Calculations on the reaction W((CH3)3CN)2(N(CH3)2)2(g) + NH3(g) → W(s) + 5 HCN(g) + 7 CH4(g) with r2SCAN+rVV10//rev-vdW-DF2 (remark: this method missed its lab check, putting depositions too far uphill) yield an electronic energy of reaction of 6.32 eV, a free energy change of the reaction at 200 °C, 1 bar of each gas of -1.69 eV, a free energy change of the reaction at 300 °C, 1 bar of each gas of -3.16 eV and a free energy change of the reaction at 400 °C, 1 bar of each gas of -4.61 eV.
Calculations on the reaction MoCl4(g) + 2 SiH3Cl(g) → MoSi2(s) + 6 HCl(g) with rev-vdW-DF2 (remark: this method missed its lab check, putting depositions too far uphill) yield an electronic energy of reaction of 0.17 eV, a free energy change of the reaction at 200 °C, 1 bar of each gas of -1.42 eV, a free energy change of the reaction at 300 °C, 1 bar of each gas of -1.73 eV and a free energy change of the reaction at 400 °C, 1 bar of each gas of -2.05 eV.
Calculations on the reaction 1/3 Al(CH3)3(g) + CoCl2(g) → Co(s) + 1/3 AlCl3(g) + CH3Cl(g) with r2SCAN+rVV10//rev-vdW-DF2 (remark: this method missed its lab check, putting depositions too far uphill) yield an electronic energy of reaction of -1.73 eV, a free energy change of the reaction at 200 °C, 1 bar of each gas of -1.43 eV, a free energy change of the reaction at 300 °C, 1 bar of each gas of -1.37 eV and a free energy change of the reaction at 400 °C, 1 bar of each gas of -1.31 eV.
Calculations on the reaction Ni(acac)2(g) + 8 H2O2(g) → Ni(s) + 10 CO2(g) + 15 H2(g) (acac: acetylacetonate) with rev-vdW-DF2 (remark: this method missed its lab check, putting depositions too far uphill) yield an electronic energy of reaction of -18.84 eV, a free energy change of the reaction at 200 °C, 1 bar of each gas of -30.92 eV, a free energy change of the reaction at 300 °C, 1 bar of each gas of -32.82 eV and a free energy change of the reaction at 400 °C, 1 bar of each gas of -34.75 eV.
Calculations on the reaction IrCp(CO)2(g) + 11/4 O3(g) → Ir(s) + 3/4 CpH(g) + 5/4 CO2(g) + 2 CO(g) + 11/4 O2(g) + 1/4 H2O(g) with rev-vdW-DF2 (remark: this method missed its lab check, putting depositions too far uphill) yield an electronic energy of reaction of -8.13 eV, a free energy change of the reaction at 200 °C, 1 bar of each gas of -10.42 eV, a free energy change of the reaction at 300 °C, 1 bar of each gas of -10.89 eV and a free energy change of the reaction at 400 °C, 1 bar of each gas of -11.34 eV.
With RPBE//rev-vdW-DF2, we obtain for the reaction TiCpCl3(g) + 7/2 SiH3N(CH3)2(g) → TiSi2(s) + CpH(g) + 7/2 CH3NCH2(g) + 3/2 SiCl2(g) + 13/2 H2(g) (remark: this method missed its lab check, putting depositions too far uphill) an electronic energy of reaction of 6.87 eV, a free energy change of the reaction at 200 °C, 1 bar of each gas of 1.11 eV, a free energy change of the reaction at 300 °C, 1 bar of each gas of 0.09 eV and a free energy change of the reaction at 400 °C, 1 bar of each gas of -0.94 eV.